First-principles data

At the r2SCAN level, molybdenum substituted for silicon at the (131) twin boundary in C54-structured TiSi2 (substituting on the most open Si site, one solute atom per 0.73 nm², with a the shortest axis and c the longest) (remark: not checked against measurements) shows a solute binding energy relative to a substitutional site in bulk TiSi2, negative if bound of -0.74 eV.
At the r2SCAN+rVV10 level, the band of the O-H stretch of weakly hydrogen-bonded OH bonded to Al and Si (one mode per cell) at the reacting site before the step Al-O-H* + HfCl4 → Al-O-HfCl3* + HCl (earlier: AlMe3 monomer binds at O-H and loses Me as CH4, then H2O replaces the grafted group's Me with OH, releasing CH4 (twice)) on OH-terminated α-cristobalite SiO2(101) with 4.9 single Si-OH groups per nm² (computational cell 1.6 nm² in area) shows a mean length of the bonds involved in the stretch of 0.976 Å, a bond-parallel Cartesian force constant k_∥ between the two bonded atoms of 43.8 eV/Å² and a H···O hydrogen-bond length of 2.33 Å.
At the DD-PBE0 level, an O vacancy holding one H in amorphous Ga-Sn-Zn oxide (Ga:Sn:Zn = 1:2:4) (remark: a learned potential made the glass; not checked against measurements; leaves out levels buried in the valence band; some of its traps are shallow in r2SCAN, and may ionise in a larger cell) shows a site-to-site standard deviation of the filled Kohn-Sham defect level, q = -1 of 0.31 eV.
At the LAK on r2SCAN geometries level, an O atom (bonded to 3 In; 3.72 Å from the defect) at an O vacancy with one H 3.4 Å away (charge -1; as H on metal; the missing O was bonded to 2 In, 1 Ga and 1 Zn; the metals nearest to the vacant site are In at 1.9 Å, In at 1.9 Å, In at 2.5 Å, Zn at 2.5 Å and Ga at 3.3 Å) in amorphous In-Ga-Zn oxide (In:Ga:Zn = 3:1:1) (remark: such values missed their lab check; a learned potential made the glass; metals trap two of the electrons, and in HSE06 such forms are almost never as stable as charge +1) shows a ¹⁷O C_Q of 4.60 MHz.
According to optB88-vdW//rev-vdW-DF2, the reaction AlCpCl2* → AlCpCl* + Cl* on Al-terminated D023-ZrAl3(110) (remark: the same calculation in rev-vdW-DF2 missed its lab check) has a forward activation barrier from the adsorbed reactant of 0.07 eV and a transition-state energy referenced to the vapour-phase reactant of -2.26 eV.
At the HSE06 level, polar orthorhombic (Pca21) Hf0.5Zr0.5O2 with Sc on 3.12% of the cation sites and F on 1.56% of the anion sites (stress-free, one quasi-random Zr16Hf15ScO63F cell) (remark: not checked against measurements) shows an ε_∞ (mean) of 4.52.
According to rev-vdW-DF2, MoF2(ads) on the mixed Mo–Si termination of tetragonal MoSi2(110) has a minimum bond length from adsorbed-species molybdenum to surface silicon of 2.34 Å, a nearest-neighbor distance from adsorbate Mo to surface Mo of 2.87 Å, a minimum bond length from adsorbed-species fluorine to surface molybdenum of 2.25 Å and an internal Mo-F bond length of the adsorbate of 1.99 Å.
At the HSE06 level, a bismuth-on-aluminum substitution in α-Al2O3 (charge -1, spin 1/2, about C3 symmetry, nucleus: O with 4 Al at 1.88 to 2.00 Å, 2.95 Å from the atom with the most spin, mean of 3 alike) shows an oxygen-17 hyperfine interaction tensor eigenvalue closest to zero of -48.8 MHz, a ¹⁷O principal hyperfine coupling constant (middle by magnitude) of -48.9 MHz, a ¹⁷O principal hyperfine coupling constant (largest in magnitude) of -64.8 MHz and a core contribution to the ¹⁷O Fermi contact term of 3.33 MHz.